{"formula": "clean ruthenium (0001) surface", "case": "tetrakis(dimethylamido)hafnium adsorbed on a full inhibitor layer of butanethiol (bound by BuSH → C4H9S* + ½ H2; 5.7 per nm²), less one molecule per cell,, 1.57 nm² cell", "xc": "transition-state theory on r2SCAN+rVV10", "remark": "not checked against measurements; with estimated vibrations", "log10 of the rate constant of molecular desorption in s⁻¹ (150 °C)": 12.5}
{"formula": "Mo_W–H_ad complex in free-standing monolayer 2H-WS2", "xc": "r2SCAN+rVV10", "remark": "the same atoms are lower as another defect; such values missed their lab check", "transition level above valence band (+1/0) [eV]": 0.87, "transition level below conduction band (+1/0) [eV]": 1.10, "transition level relative to the vacuum level (+1/0) [eV]": -5.08}
{"formula": "Cu(110) + 5.6 Br/nm² (adsorbed on the bare surface)", "case": "reaction HBr(g) → Br(surface) + 1/2 H2(g), 0.72 nm² cell", "xc": "RPBE//r2SCAN+rVV10", "remark": "r2SCAN+rVV10 missed its lab check", "mean reaction energy (from zero up to this coverage) [eV]": -1.14}
{"formula": "F at the coincidence interface of Rh(111) with TiN(001)", "case": "one solute atom per 1.00 nm², matched at 16:11 surface cells, rotated by 4.3°, TiN strained by 2.4% and -0.8%", "xc": "PBEsol", "remark": "not checked against measurements; an idealized interface, with no sites tried inside the TiN", "segregation energy from a substitutional site in bulk Rh (negative if bound) (most stable site) [eV]": -2.58}
{"formula": "wurtzite GaN in which Be replaces 6.25% of the cations and 2.08% of the N sites are left vacant for charge compensation", "case": "stress-free, one quasi-random Ga45Be3N47 cell", "xc": "r2SCAN+rVV10", "density [g/cm³]": 5.918, "effective polar phonon frequency (perpendicular to c) [cm-1]": 558, "effective polar phonon frequency (along c) [cm-1]": 539}
{"formula": "iPrOH adsorbed on hydroxylated monoclinic ZrO2(-111), with 4.5 bridging OH per nm²", "case": "coverage 0.75 per nm², intact", "xc": "r2SCAN+rVV10", "remark": "a bond of the surface opens", "shortest bond from adsorbate O to surface Zr [Å]": 2.24, "shortest hydrogen bond (O-H···O, from the adsorbate's H to the acceptor) [Å]": 1.46, "largest change in O-H bond length on adsorption [Å]": 0.093, "largest change in C-O bond length on adsorption [Å]": 0.011}
{"formula": "Os", "sg": "P63/mmc, No. 194", "xc": "RPBE on rescaled r2SCAN geometries", "remark": "not checked against measurements", "bulk ballistic conductance per area at 300 K (along [1-210]) [×10¹⁵ S/m²]": 1.17}
{"formula": "the gas-phase oxidative addition Rh(acac)(CO) + SiH2Cl2 → Rh(SiH2Cl)(acac)Cl(CO)", "case": "acac: acetylacetonate", "xc": "ωB97M-V//ωB97X-D3(BJ)", "Eckart tunneling factor at the highest transition state (100 °C)": 1, "Eckart tunneling factor at the highest transition state (200 °C)": 1, "Eckart tunneling factor at the highest transition state (300 °C)": 1, "Eckart tunneling factor at the highest transition state (400 °C)": 1}
{"formula": "the transition state of the gas-phase protolysis WH2Cp2 + HI → WHCp2I + H2", "case": "singlet path", "xc": "ωB97X-D3(BJ)", "H-H distance (forming bond) [Å]": 0.78, "H-H Mayer bond order (forming bond)": 0.79}
{"formula": "bare W(110) vs. amorphous Si3N4 (4.3 nm⁻² NH2, 4.3 nm⁻² NH)", "case": "initial uptake of tetrakis(dimethylamido)hafnium after the inhibitor 1-hexyne (100 Pa; a layer with a one-molecule gap in each cell wherever it stays), precursor at 10 Pa", "xc": "transition-state theory on rev-vdW-DF2//r2SCAN+rVV10 (no better than guessing on published processes)", "remark": "this method missed its lab check on sticking probabilities; first steps on ideal surfaces, not a film's selectivity; one patch of a glass that a learned potential made; the slab has a lower form; this approach missed its lab check on selectivity; uptake on W(110) is rough", "log10 of the uptake rate on W(110) over that on Si3N4 (150 °C)": -22.2, "log10 of the uptake rate on W(110) over that on Si3N4 (250 °C)": -18.0, "log10 of the uptake rate on W(110) over that on Si3N4 (350 °C)": -15.1}
{"formula": "interstitial H2 molecule in amorphous In-Ga-Zn oxide (In:Ga:Zn = 3:1:2)", "xc": "DD-PBE0", "remark": "a learned potential made the glass; not checked against measurements", "standard deviation over sites beside voids of the lowest single-hop barrier (charge 0, from H2 to one H on metal and a hydroxyl) [eV]": 0.24, "standard deviation over sites beside voids of the lowest single-hop barrier (charge 0, H2 moves to another place) [eV]": 0.46}
{"formula": "aqueous SiH2(SiH3)-H + H2O reaction (Si-H cleavage, Si cluster model)", "case": "3 further explicit waters, in pure water, direct path with no adduct", "xc": "LC-ωPBE-D3(BJ)/SMD//B3LYP-D4", "remark": "this method missed its lab check; the change with temperature is unreliable", "log10 of the Eyring rate per bond in s⁻¹ (80 °C, in pure water)": -7.3, "log10 of the Eyring rate per bond in s⁻¹ (160 °C, in pure water)": -5.1}
{"formula": "P42/nmc Hf0.5Zr0.5O2 containing 12.5 cation% Gd, 6.25 cation% Ti and compensating vacancies on 3.12% of O sites", "case": "stress-free, one quasi-random Hf13Zr13Gd4Ti2O62 cell", "xc": "r2SCAN+rVV10", "remark": "not checked against measurements; the tetragonal cell is distorted, and is tetragonal only on average", "mean optical permittivity": 4.84}
{"formula": "InGaZnO4", "sg": "P2/m", "case": "Rh on Ga's site, with its cations ordered, in its lowest form at each charge", "xc": "r2SCAN", "remark": "not checked against measurements", "relaxation volume (charge +1, Fermi level at the valence band top) [Å³]": 5.7, "relaxation volume (charge +1, Fermi level at the conduction band bottom) [Å³]": 8.9}
{"formula": "Ta(NH)Cl2* → Ta(HCl)NCl* on the N-terminated ε-TaN(10-11) surface", "xc": "optB88-vdW//rev-vdW-DF2", "remark": "this method puts whole depositions too far uphill", "reaction energy (each species adsorbed separately) [eV]": 2.41}
{"formula": "RuAl", "sg": "Pm-3m, No. 221", "case": "substitutional V on the Ru site at the [001](110) unstable stacking fault", "xc": "r2SCAN", "remark": "not checked against measurements; the guest's magnetic state differs between sites; this method probably overstates the magnetism; the straight path's top, though a path that relaxes sideways is lower", "segregation energy (on the site nearest the fault plane, negative if bound) [eV]": -0.168}
{"formula": "free-standing slab model of the anatase (I41/amd) TiO2 (110) surface containing 12 cation layers", "case": "with 1 H2O taken up on each face per 25 Å² cell", "xc": "r2SCAN on r2SCAN+rVV10 geometries", "remark": "the same calculation in r2SCAN+rVV10 missed its lab check", "surface energy (mean of both faces, relative to the crystal and free H2O at 0 K) [J/m²]": 0.4, "energy change from the bare film (per H2O taken up, negative if favorable) [eV]": -1.516}
{"formula": "reactant complex of the gas-phase ligand exchange MoO2(acac)2 + AlH3 → MoH(O)2(acac) + AlH2(acac)", "case": "singlet; acac: acetylacetonate", "xc": "ωB97X-V", "O-Al distance (additional bond between the two reactants) [Å]": 1.93, "O-Al Mayer bond order (additional bond between the two reactants)": 0.50, "total Hirshfeld charge on the first reactant's atoms [e]": 0.34}
{"formula": "aqueous oxidation of the Si-Si bond of SiH2(OH)-Si(GeH3)3 (a cluster model of SiGe) by peracetic acid", "case": "3 further explicit waters, etchant at 1 mol/L, multistep oxidation", "xc": "LC-ωPBE-D3(BJ)/SMD//B3LYP-D4", "remark": "this method missed its lab check", "Gibbs energy barrier at 25 °C (largest rise from the reactants or any minimum reached first) [kJ/mol]": 96.5, "log10 of the Eyring rate per bond in s⁻¹ (25 °C, 1 mol/L of etchant)": -4.1}
{"formula": "O adlayer on the mixed Al/Rh-terminated RhAl(110) surface", "case": "1.01 nm² cell", "xc": "RPBE//rev-vdW-DF2", "remark": "not checked against measurements; the surface itself rearranges; at best metastable in rev-vdW-DF2; may be far too high, as forms that rebuild the surface were set aside", "mean formation energy per adsorbate (15.8 per nm², against O2(g)) [eV]": -2.00}
{"formula": "gaseous TaO(OH)", "case": "name: hydroxooxotantalum", "xc": "B2GP-PLYP-D3(BJ)//ωB97X-D3(BJ)", "remark": "not checked against measurements", "vertical ionization energy [eV]": 7.52, "adiabatic ionization energy [eV]": 7.43, "vertical electron affinity [eV]": 0.92, "adiabatic electron affinity [eV]": 1.20, "anion vertical detachment energy [eV]": 1.43}
{"formula": "gaseous SnCl2(OtBu)", "case": "name: (tert-butoxo)dichlorotin", "xc": "binary-encounter-Bethe (BEB) theory on Hartree-Fock orbitals with an ωB97M-V threshold", "remark": "not checked against measurements", "total electron-impact ionization cross section at 70 eV [Å²]": 20.8, "total electron-impact ionization cross section at 100 eV [Å²]": 20.2, "total electron-impact ionization cross section at 200 eV [Å²]": 16.0, "total electron-impact ionization cross section at 500 eV [Å²]": 9.34, "total electron-impact ionization cross section at 1000 eV [Å²]": 5.64}
{"formula": "the reaction Rh(MeCp)(chd)* + O* → Rh(chd)* + cyclo[C(CH3)(O)CHCHCHCH]* on Rh(111)", "case": "chd: 1,3-cyclohexadiene", "xc": "rev-vdW-DF2", "remark": "this method missed its lab check; the path may rise further; only an estimate, as no saddle converged", "activation barrier from the separately adsorbed reactants [eV]": 0.26}
{"formula": "pristine TiN(100)", "case": "reaction MoO2Cl2 → MoO2Cl* + Cl* at a full inhibitor layer of benzotriazole (bound by benzotriazole → C6H4N3* + ½ H2; 5.0 per nm²), 1.78 nm² cell", "xc": "rev-vdW-DF2//r2SCAN+rVV10", "remark": "not checked against measurements", "reaction energy (from the separated reactants to the adsorbed products) [eV]": 0.90}